Calculated properties

1. aqueous conversion of [Ti(C2H3O2)(H2O)5]²⁺ (pentagonal bipyramidal, doublet, ligand bound by 2 carboxyl O) to [Ti(C2H3O2)(H2O)6]²⁺ (square antiprismatic, doublet, ligand bound by 2 carboxyl O), balanced by liquid water; ligand, in any protonation state: acetate: r2SCAN-D4/SMD//B3LYP-D4 with no outer waters (remark: not checked against measurements) standard Gibbs energy change at 25 °C 21.9 kJ/mol
2. adsorbed Al(C2H5)2Cl on Al-terminated Al3Ta(110): r2SCAN+rVV10//rev-vdW-DF2 (remark: the same calculation in rev-vdW-DF2 missed its lab check on binding energies; some starts fell apart, so it may be short-lived) harmonic free energy of adsorption at 10 Pa (300 °C) -0.18 eV, harmonic free energy of adsorption at 10 Pa (400 °C) 0.10 eV
3. amorphous mixed oxide of indium, gallium and zinc in the atomic proportions 3:1:1, O atom (bonded to 3 In and 1 Ga; 2.84 Å from the defect) at an O vacancy holding two H (charge +2; as one H on metal and a hydroxyl; the missing O was bonded to 4 In; nearest metals In at 2.1 Å, In at 2.5 Å, In at 2.6 Å, In at 3.1 Å and In at 3.7 Å): r2SCAN (remark: such values missed their lab check; a learned potential made the glass; the sign means little, as η is near 1) quadrupole coupling C_Q of ¹⁷O -3.42 MHz, field-gradient asymmetry η 0.99
4. 2H-WSe2 [P63/mmc], O on Se's site next to a vacancy of W, 2H polytype, at the measured lattice, charge -1, Cs symmetry, local vibrational mode: the 2nd highest of 4, an asymmetric W-O-W stretch: r2SCAN (remark: the ground state's spin is unsure) isotope shift of the harmonic wavenumber (¹⁸O in place of ¹⁶O at the defect's O) -25.3 cm-1
5. clean m-ZrO2(-111), N atom (in C12H29N3Ta; bonded to 2 C and Ta; one of 2 alike) of reacted Ta(NtBu)(NEt2)3 (split into C12H29N3Ta (on O and Zr) and C4H10N (on Zr)), coverage 0.56 × 10¹⁴ cm⁻²: r2SCAN ΔSCF on r2SCAN+rVV10 geometries (remark: not checked against measurements; other products may be lower) core-level N 1s binding-energy shift (relative to N bonded to 2 C and Ta in gaseous Ta(NtBu)(NEt2)3) 0.66 eV, initial-state part of the N 1s shift (relative to N bonded to 2 C and Ta in gaseous Ta(NtBu)(NEt2)3) 1.56 eV, final-state (screening) part of the N 1s shift (relative to N bonded to 2 C and Ta in gaseous Ta(NtBu)(NEt2)3) -0.90 eV
6. diamond cubic Si [Fd-3m], Ga on Si's site next to a vacancy of Si, in its lowest form at each charge: DD-r2SCAN lowest principal value of the elastic dipole (positive if it expands the crystal) (charge +1, Fermi level at the valence band top) -2.7 eV, middle principal value of the elastic dipole (positive if it expands the crystal) (charge +1, Fermi level at the valence band top) -2.7 eV, highest principal value of the elastic dipole (positive if it expands the crystal) (charge +1, Fermi level at the valence band top) -1.2 eV
7. gaseous IrCl(CO)2, name: dicarbonylchloroiridium: G0W0@ωB97X-D3(BJ)//ωB97X-D3(BJ) (remark: not checked against measurements) binding energy of occupied level 1 (counted from the highest, with levels of like energy grouped) 9.5 eV, binding energy of occupied level 2 (counted from the highest, with levels of like energy grouped) 10.1 eV, binding energy of occupied level 3 (counted from the highest, with levels of like energy grouped) 10.5 eV, binding energy of occupied level 4 (counted from the highest, with levels of like energy grouped) 11.0 eV, binding energy of occupied level 5 (counted from the highest, with levels of like energy grouped) 11.9 eV, binding energy of occupied level 6 (counted from the highest, with levels of like energy grouped) 12.4 eV
8. amorphous In-Ga oxide (In:Ga = 1:2), In atom (with a share of the trapped electrons; neighbours O at 2.09, 2.12, 2.25 and 2.30 Å; nearest metal In at 2.82 Å; 2.74 Å from the defect) at interstitial H (charge -1; as a hydroxyl; nearest metals Ga at 2.5 Å, Ga at 2.6 Å, In at 2.7 Å, In at 3.2 Å and Ga at 3.2 Å): LAK on r2SCAN geometries (remark: such values missed their lab check, which had only other elements; a learned potential made the glass; metals trap two of the electrons, and in HSE06 such forms are almost never as stable as charge +1; the sign means little, as η is near 1) quadrupole coupling C_Q of ¹¹⁵In 192 MHz, field-gradient asymmetry η 0.96
9. Al2O3 on (0001) Al0.25Ga0.75N, N atom (bonded to 2 Al at 1.92 to 1.99 Å and 2 Ga at 1.94 to 1.96 Å; 3.2 Å from the defect's centre; 0.8 Å into the Al0.25Ga0.75N from the interface at the N face (000-1) of Al0.25Ga0.75N) at an N dangling bond (backed by three Ga) with O in place of the N (charge 0; 1.2 Å into the Al0.25Ga0.75N from the interface at the N face (000-1) of Al0.25Ga0.75N) in a stack: HSE06 ΔSCF (remark: atoms' shifts narrowly missed their lab check; one small model of the interface; the glass has partly ordered) core-level N 1s binding-energy shift (relative to the same atom without the defect) 0.09 eV
10. antiparallel bilayer of GaSe-type InTe in AbbA AccA stacking, atomic planes listed from the bottom, A/B/C for anions and a/b/c for cations: rev-vdW-DF2 (remark: not checked against measurements; sensitive to the choice of valence shells) energy relative to AbbA BaaB stacking 101.27 meV per unit cell, interlayer spacing between the facing atomic planes 4.134 Å
11. AlN, zirconium on the aluminum site neighboring boron on the aluminum site (ZrAl–BAl), charge +1, atom: Zr with 5 N at 2.03 to 2.86 Å, part of the defect: r2SCAN Bader charge of Zr (ground state) 2.26 e
12. bulk Si (Fd-3m) containing Zn_Si defects at a site fraction of 1.56% (7.7×10²⁰ cm⁻³), neutral dopants in a periodic supercell, undoped r2SCAN lattice parameters, without SOC: r2SCAN (remark: not checked against measurements) Fermi level below the valence band edge (undoped host with as many holes in jellium) 0.394 eV
13. rutile TiO2, nickel on the titanium site (NiTi), charge -2, spin 1, about D2h symmetry, nucleus: O with 3 Ti at 1.94 to 1.97 Å, 4.53 Å from the atom with the most spin, mean of 2 alike: r2SCAN on HSE06 geometries quadrupole coupling eQVzz/h of ¹⁷O 1.30 MHz, net spin on the atom (in its Voronoi cell) 0.002 electrons
14. vitreous WO3, reaction W-O + H2O → W-OH + H-O of one molecule with one W-O bond, one site picked for a low TS, d(W–O) = 1.76 Å, CN(attacked W) = 5 O, CN(leaving O) = 2 W, θ(W–O–W) = 126°, pre-reactive complex: r2SCAN+rVV10 (remark: a learned potential made the glass; other bonds change too; its cells are open ones, with large voids) distance from the attacked W to the leaving O 2.12 Å, distance from the attacked W to the molecule's O 2.16 Å, distance from the molecule's O to the transferred H 0.98 Å, distance from the leaving O to the transferred H 2.54 Å
15. single N atom inserted into amorphous TiN, single model, transition state limiting the easiest long-range path, neighbours N (1.40 Å), Ti (2.01 Å), Ti (2.04 Å), Ti (2.54 Å), ZPE not included: r2SCAN (remark: not checked against measurements; exchange with the host's own atoms wasn't searched, and may be easier; for H in metallic glasses such barriers are mostly above the measured ones; a learned potential made the glass) activation energy of permeation (per atom, from N2 gas) 1.55 eV, activation energy of diffusion 3.91 eV
16. reaction Cu(hfac)(cod)(g) + 1/2 CH3CH2OH(g) → Cu(s) + Hhfac(g) + cod(g) + 1/2 CH3CHO(g), Hhfac: hexafluoroacetylacetone (enol), cod: 1,5-cyclooctadiene, hfac: hexafluoroacetylacetonate: RPBE//rev-vdW-DF2 (remark: this method missed its lab check, putting depositions too far uphill) electronic reaction energy 0.12 eV, reaction free energy with each gas at 1 bar (200 °C) -0.81 eV, reaction free energy with each gas at 1 bar (300 °C) -0.99 eV, reaction free energy with each gas at 1 bar (400 °C) -1.16 eV
17. bixbyite In2O3, nitrogen on the oxygen site neighboring nitrogen on the oxygen site (NO–NO), charge +2, spin 1, about C2 symmetry, nucleus: In with 4 O at 2.10 to 2.14 Å and 2 N at 2.25 Å, 2.25 Å from the atom with the most spin: HSE06 quadrupole coupling eQVzz/h of ¹¹⁵In 202 MHz, field-gradient asymmetry η 0.55, net spin on the atom (in its Voronoi cell) 0.017 electrons, net s spin on the atom (in its PAW sphere) -0.011 electrons, net p spin on the atom (in its PAW sphere) -0.004 electrons, net d spin on the atom (in its PAW sphere) 0.020 electrons
18. Re [No. 194], carbon hopping between interstitial positions, fast-diffusion direction, which lies in the (001) plane, CH4/H2 atmosphere at 1 bar per gas, dilute-limit model excluding compound formation: r2SCAN + harmonic transition-state theory (remark: this method missed its lab check on diffusivities; beyond the dilute limit, so only a formal value) log10 of the permeability in atoms/(m s) (800 °C) 11.6
19. TiAl3 [No. 139], vanadium diffusion by exchange with a vacancy, from substitutional V on the Al sublattice plus an Al vacancy, the most stable pair having V on an Ti site: PBEsol on r2SCAN geometries magnetic moment of V (at the transition state) 0 μB
20. Ti2AlN [No. 194], bismuth diffusion by exchange with a vacancy, occupying the Al lattice site, associated with a missing Al atom: RPBE on r2SCAN geometries (remark: not checked against measurements) solute-vacancy binding energy (positive if they attract) 0.48 eV
21. P21/c monoclinic phase of Hf0.5Zr0.5O2 with Sc dopants on 9.38% of cation sites and P co-dopants on 9.38%, fully relaxed, single Hf13Zr13Sc3P3O64 SQS: r2SCAN+rVV10 density 7.056 g/cm³, effective polar phonon frequency 346 cm-1
22. HfSiO4 [No. 141], manganese on the hafnium site (MnHf), charge +1, spin 2, about Cs symmetry, nucleus: Hf with 8 O at 2.06 to 2.38 Å, 3.9 Å from the atom with the most spin: HSE06 (remark: the ground state is unsure) net spin on the atom (in its Voronoi cell) -0.009 electrons, net p spin on the atom (in its PAW sphere) -0.001 electrons, net d spin on the atom (in its PAW sphere) -0.009 electrons
23. amorphous In-Ga-Zn oxide (In:Ga:Zn = 3:2:1), In atom (bonded to 6 O at 2.09 to 2.28 Å), defect-free, quenched sample 3: LAK on r2SCAN geometries (remark: such values missed their lab check, which had only other elements; a learned potential made the glass; the sign means little, as η is near 1) quadrupole coupling C_Q of ¹¹⁵In 97 MHz
24. amorphous indium gallium oxide with an atomic In:Ga ratio of 3:1, O atom (of a hydroxyl; neighbours In at 2.23 Å (which has 6 O), In at 2.24 Å (5 O), In at 2.35 Å (6 O); H at 1.027 Å; 1.03 Å from the defect) at interstitial H (charge -1; as a hydroxyl; nearest metals In at 2.3 Å, In at 2.4 Å, In at 2.7 Å, In at 2.9 Å and In at 2.9 Å): LAK ΔSCF on r2SCAN geometries (remark: a learned potential made the glass; metals trap two of the electrons, and in HSE06 such forms are almost never as stable as charge +1; without the cell's charged background, about 0.2 eV higher per unit of positive charge) core-level O 1s binding-energy shift (relative to its element's mean in the defect-free film) 0.73 eV
25. F2 adsorbed on W(110)-(2×1)-O with 0.5 ML O in threefold hollows, coverage 0.88 per nm², reacted: split into 2 × F (on W), 1 F-F bond opened: vdW-DF2 (remark: not checked against measurements) reactive adsorption energy from the gas (negative if exothermic) -7.45 eV
26. m-HfO2, hydrogen at an interstitial site neighboring tin on the hafnium site (H_i–Sn_Hf), net spin moment: 0 μB for charge +1, 1 μB for charge 0: HSE06 + one-dimensional multiphonon theory (remark: one charge is never the lowest (negative U); from an extrapolated curve; near or past the s-wave limit, so it only shows fast capture; such values missed their lab check badly, and real capture can be far faster) direct multiphonon capture cross-section at 300 K (electron capture at charge +1) 5.4e-13 cm², direct multiphonon capture cross-section at 150 K (electron capture at charge +1) 1.1e-12 cm², direct multiphonon capture cross-section at 450 K (electron capture at charge +1) 3.4e-13 cm², direct multiphonon capture coefficient at 300 K (electron capture at charge +1) 5e-06 cm³/s, activation energy of the capture cross-section near 300 K (electron capture at charge +1) -0.03 eV
27. reaction Ru(EtCp)(dmpd)* → Ru(EtCp)* + dmpd* on Ru(10-15) precovered with 5.9 O per nm², 1.69 nm² cell, dmpd: 2,4-dimethylpentadienyl: RPBE//rev-vdW-DF2 (remark: the barrier may be far too high, as the path may not begin at the reactant's lowest pose; the layer rearranges into a higher form than its reference, and a lower one may exist; the search may have missed a lower arrangement of the layer) energy of the transition state relative to the gas-phase reactant 0.44 eV
28. *CH2CHCCH → *CH2CHCC + *H on Ni2Al3(10-11) (Al-terminated): RPBE//rev-vdW-DF2 (remark: not checked against measurements) reaction energy (each species adsorbed separately) 0.42 eV
29. tin-containing [1-10] symmetric tilt boundary Σ11(332) in bcc molybdenum, substitutional (Mo replaced), solute loading 4.3 atoms per nm²: r2SCAN shortest Sn-Mo distance 2.74 Å, Bader charge of the Sn solute -0.14 e, expansion normal to the boundary, relative to the clean one 0.12 Å
30. corundum (Al2O3), missing oxygen atom neighboring fluorine on the oxygen site (VO–FO), net spin moment: 1 μB for charge 0, 0 μB for charge -1: HISS (remark: such values missed their lab check) emission width at 0 K (hole capture at charge -1) 0.75 eV
31. a Ge dangling bond (backed by two Ge and one O) near the interface of HfO2 on Ge(001), 0.4 Å into the Ge from interface 2, the lower (001) face of Ge against HfO2, total charge 0, reaction: among the atoms of Ge-H + HF, a step that breaks Ge-H, O-Hf, Hf-O, O-H and Hf-F and forms Ge-F, Hf-O and H-H: RPBE (remark: one path at one site in one model; a more direct path may be much lower; an end point may not be fully relaxed; may include a change elsewhere in the stack; the climb out of an intermediate well exceeds this barrier; more than one step, with one saddle converged; not checked against measurements) reverse barrier 0.20 eV
32. aqueous [V(C2H5O7P2)(OH)(H2O)3]⁻, octahedral, triplet, ligand bound by 2 phosphoryl O, protonated at alcohol O and phosphoryl O; ligand, in any protonation state: 1-hydroxyethane-1,1-diphosphonate: ωB97M-V/SMD//B3LYP-D4 with no outer waters lowest Wiberg bond order from V to the ligand's phosphoryl O 0.34, highest Wiberg bond order from V to the ligand's phosphoryl O 0.55, Wiberg bond order from V to hydroxide 0.79, lowest Wiberg bond order from V to water 0.26, highest Wiberg bond order from V to water 0.31